Computed values

Crystal & Symmetry & Method & Result \\
\hline
orthorhombic Ca$_{2}$MgCu & Cmcm, #63 & DFT (r2SCAN) & field gradient Vzz (Ca) 0.87 ×10²¹ V/m²; field gradient's asymmetry (Ca) 0.00; quadrupole coupling size (Ca) 0.862 MHz; highest NQR line (Ca) 0.185 MHz; field gradient Vzz (Mg) 0.37 ×10²¹ V/m²; field gradient's asymmetry (Mg) 0.82 \\
cubic Tm$_{3}$Ru$_{4}$Ge$_{13}$ & Pm-3n, #223 & DFT (r2SCAN) & field gradient Vzz (Ru) 1.94 ×10²¹ V/m²; field gradient's asymmetry (Ru) 0.00; quadrupole coupling size (Ru) 21.5 MHz; highest NQR line (Ru) 6.46 MHz \\
Rb2SrHgCl6 & P21/c & r2SCAN+rVV10 & field gradient Vzz (Rb) -1.58 ×10²¹ V/m²; field gradient's asymmetry (Rb) 0.36; quadrupole coupling size (Rb) 5.11 MHz; highest NQR line (Rb) 2.61 MHz; field gradient Vzz (Sr) 0.61 ×10²¹ V/m²; field gradient's asymmetry (Sr) 0.71 \\
monoclinic Dy$_{3}$NTe$_{3}$ & P2$_{1}$/c, #14 & r2SCAN+rVV10 & field gradient Vzz (N) 0.88 ×10²¹ V/m²; field gradient's asymmetry (N) 0.32; quadrupole coupling size (N) 0.437 MHz; highest NQR line (N) 0.363 MHz \\
orthorhombic MgInCrS$_{4}$ & Imma, #74 & DFT (r2SCAN) & field gradient Vzz (Mg) 0.25 ×10²¹ V/m²; field gradient's asymmetry (Mg) 0.16; quadrupole coupling size (Mg) 1.19 MHz; highest NQR line (Mg) 0.355 MHz; field gradient Vzz (In) 3.61 ×10²¹ V/m²; field gradient's asymmetry (In) 0.43 \\
triclinic C$_{5}$H$_{9}$NO$_{3}$S & P-1, #2 & r2SCAN+rVV10 & field gradient Vzz (N) -10.2 ×10²¹ V/m²; field gradient's asymmetry (N) 0.73; quadrupole coupling size (N) 5.02 MHz; highest NQR line (N) 4.68 MHz; field gradient Vzz (S) -22.7 ×10²¹ V/m²; field gradient's asymmetry (S) 0.83 \\
tetragonal YMgIn$_{2}$ & P4/mmm, #123 & DFT (r2SCAN) & field gradient Vzz (In) 12.0 ×10²¹ V/m²; field gradient's asymmetry (In) 0.84; quadrupole coupling size (In) 224 MHz; highest NQR line (In) 35.1 MHz \\
monoclinic Sc$_{8}$PtGa$_{2}$ & C2/m, #12 & DFT (r2SCAN) & field gradient Vzz (Ga) 4.59 ×10²¹ V/m²; field gradient's asymmetry (Ga) 0.08; quadrupole coupling size (Ga) 19.0 MHz; highest NQR line (Ga) 9.50 MHz \\
orthorhombic MgCuZn$_{3}$ & Cmcm, #63 & DFT (r2SCAN) & field gradient Vzz (Mg) 1.20 ×10²¹ V/m²; field gradient's asymmetry (Mg) 0.72; quadrupole coupling size (Mg) 5.75 MHz; highest NQR line (Mg) 1.59 MHz; field gradient Vzz (Cu) -3.13 ×10²¹ V/m²; field gradient's asymmetry (Cu) 0.89 \\
AsTe & P-1 & r2SCAN+rVV10 & field gradient Vzz (As) -12.2 ×10²¹ V/m²; field gradient's asymmetry (As) 0.66; quadrupole coupling size (As) 91.8 MHz; highest NQR line (As) 49.1 MHz; field gradient Vzz (Te) -67.1 ×10²¹ V/m²; field gradient's asymmetry (Te) 0.26 \\
monoclinic Sr$_{3}$Ag$_{2}$I$_{8}$ & C2/m, #12 & r2SCAN+rVV10 & field gradient Vzz (Ag) 12.4 ×10²¹ V/m²; field gradient's asymmetry (Ag) 0.03 \\
CsNb6I11 & P6322 & r2SCAN+rVV10 & field gradient Vzz (Cs) 0.97 ×10²¹ V/m²; field gradient's asymmetry (Cs) 0.10; quadrupole coupling size (Cs) 0.081 MHz; highest NQR line (Cs) 0.017 MHz; field gradient Vzz (Nb) -9.77 ×10²¹ V/m²; field gradient's asymmetry (Nb) 0.40 \\
trigonal BaTaVO$_{6}$ & P3, #143 & DFT (r2SCAN) & field gradient Vzz (Ba) -7.12 ×10²¹ V/m²; field gradient's asymmetry (Ba) 0.00; quadrupole coupling size (Ba) 40.6 MHz; highest NQR line (Ba) 20.3 MHz; field gradient Vzz (Ta) 12.6 ×10²¹ V/m²; field gradient's asymmetry (Ta) 0.00 \\
CsZnTiCl6 & C2 & r2SCAN+U+rVV10 & field gradient Vzz (Cs) -7.89 ×10²¹ V/m²; field gradient's asymmetry (Cs) 0.02; quadrupole coupling size (Cs) 0.654 MHz; highest NQR line (Cs) 0.140 MHz; field gradient Vzz (Zn) -0.44 ×10²¹ V/m²; field gradient's asymmetry (Zn) 0.94 \\
orthorhombic NaP$_{5}$ & Pnma, #62 & DFT (r2SCAN) & field gradient Vzz (Na) -0.73 ×10²¹ V/m²; field gradient's asymmetry (Na) 0.22; quadrupole coupling size (Na) 1.84 MHz; highest NQR line (Na) 0.928 MHz \\
LiLa4AuO8 & Cmmm & DFT (r2SCAN) & field gradient Vzz (Li) 0.34 ×10²¹ V/m²; field gradient's asymmetry (Li) 0.00; quadrupole coupling size (Li) 0.325 MHz; highest NQR line (Li) 0.163 MHz \\
orthorhombic SrLaAgSe$_{3}$ & Pnma, #62 & r2SCAN+rVV10 & field gradient Vzz (La) 1.78 ×10²¹ V/m²; field gradient's asymmetry (La) 0.93; quadrupole coupling size (La) 8.88 MHz; highest NQR line (La) 1.73 MHz \\
orthorhombic NbMo$_{6}$Cr & Amm2, #38 & DFT (r2SCAN) & field gradient Vzz (Nb) -0.58 ×10²¹ V/m²; field gradient's asymmetry (Nb) 0.16; quadrupole coupling size (Nb) 4.46 MHz; highest NQR line (Nb) 0.741 MHz; field gradient Vzz (Cr) -0.07 ×10²¹ V/m²; field gradient's asymmetry (Cr) 0.35 \\
hexagonal LaY$_{2}$Ni$_{6}$ & P6/mmm, #191 & DFT (r2SCAN) & field gradient Vzz (La) -3.41 ×10²¹ V/m²; field gradient's asymmetry (La) 0.00; quadrupole coupling size (La) 17.0 MHz; highest NQR line (La) 3.64 MHz; field gradient Vzz (Y) -4.91 ×10²¹ V/m²; field gradient's asymmetry (Y) 0.00 \\
monoclinic MnGa$_{2}$AlSe$_{6}$ & C2/c, #15 & DFT (r2SCAN) & field gradient Vzz (Mn) -0.33 ×10²¹ V/m²; field gradient's asymmetry (Mn) 0.43; quadrupole coupling size (Mn) 2.63 MHz; highest NQR line (Mn) 0.763 MHz; field gradient Vzz (Ga) -2.51 ×10²¹ V/m²; field gradient's asymmetry (Ga) 0.95 \\
hexagonal Zr$_{3}$GaC$_{2}$ & P6$_{3}$/mmc, #194 & DFT (r2SCAN) & field gradient Vzz (Ga) -16.9 ×10²¹ V/m²; field gradient's asymmetry (Ga) 0.00; quadrupole coupling size (Ga) 69.8 MHz; highest NQR line (Ga) 34.9 MHz; field gradient Vzz (C) 0.42 ×10²¹ V/m²; field gradient's asymmetry (C) 0.00 \\
orthorhombic Pb$_{2}$OSe & Pnma, #62 & DFT (r2SCAN) & field gradient Vzz (O) 3.67 ×10²¹ V/m²; field gradient's asymmetry (O) 0.45; quadrupole coupling size (O) 2.27 MHz; highest NQR line (O) 0.657 MHz; field gradient Vzz (Se) -6.20 ×10²¹ V/m²; field gradient's asymmetry (Se) 0.70 \\
tetragonal CoCuSb & P4/nmm, #129 & DFT (r2SCAN) & field gradient Vzz (Co) 4.60 ×10²¹ V/m²; field gradient's asymmetry (Co) 0.00; quadrupole coupling size (Co) 46.7 MHz; highest NQR line (Co) 10.0 MHz; field gradient Vzz (Cu) -1.89 ×10²¹ V/m²; field gradient's asymmetry (Cu) 0.00 \\
tetragonal Sc$_{5}$RhAl$_{4}$ & P4/mmm, #123 & DFT (r2SCAN) & field gradient Vzz (Rh) -4.25 ×10²¹ V/m²; field gradient's asymmetry (Rh) 0.00 \\